Simulation summary

Task: estimate the r2SCAN result for the neutral point defect Hᵢ in orthorhombic WB₄ (No. 71) (40 atoms/cell).
Answer: density of states within about 0.4 eV of the Fermi energy 0.100 states/eV per atom

Task: estimate the r²SCAN+SOC result for Ag substituting for W in ZrWMo2Si4 (Pmm2) (1 in 4).
Answer: density of states within about 0.4 eV of the Fermi energy 0.458 states/eV per atom

Task: estimate the PBEsol result for hexagonal WN (101̄0) (No. 186) (7.6 Å thin film).
Answer: density of states within about 0.4 eV of the Fermi energy 0.591 states/eV per atom

Task: estimate the r2SCAN result for Ti substituting for Hf (next to 6 C) in Hf4C3N (Pm-3m) (1 in 16).
Answer: density of states within about 0.4 eV of the Fermi energy 0.179 states/eV per atom

Q: What does PBE give for the point defect K_Cs in cubic CsHg₂ (No. 227) (1 out of 8) (remark: doubtful)?
A: The density of states within about 0.4 eV of the Fermi energy is 0.696 states/eV per atom.

Task: estimate the PBE result for the point defect Ag_Cd in hcp Cd (No. 194) (doped with 2.78% silver and biaxially strained by +2% in the (0001) plane).
Answer: density of states within about 0.4 eV of the Fermi energy 0.343 states/eV per atom

Q: What does PBEsol+SOC give for orthorhombic PtPdSi₂ (No. 26)?
A: The density of states within about 0.4 eV of the Fermi energy is 0.260 states/eV per atom.

Q: What does LDA give for PbGeSi6C6Sn2 (Pm)?
A: The density of states within about 0.4 eV of the Fermi energy is 0.167 states/eV per atom.

Task: estimate the PBE result for hexagonal YMn₆SnGe₅ (No. 187).
Answer: density of states within about 0.4 eV of the Fermi energy 0.550 states/eV per atom, degree of spin polarisation around EF 2.81 %, largest single-site spin moment (m_max) 2.123 Bohr magnetons and ΔH_mix relative to YMn₆Sn₆ (P6/mmm) and YMn₆Ge₆ (P6/mmm) 15.09 meV per atom

Task: estimate the PBEsol result for orthorhombic GaAl₇ (No. 65).
Answer: density of states within about 0.4 eV of the Fermi energy 0.389 states/eV per atom

Task: estimate the WC result for the point defect Ge_Ga in rhombohedral InGaAsSb (No. 160) (1 out of 7).
Answer: density of states within about 0.4 eV of the Fermi energy 0.155 states/eV per atom

Q: What does r2SCAN give for an ultrathin sheet of HfSeTe?
A: The density of states within about 0.4 eV of the Fermi energy is 0.154 states/eV per atom.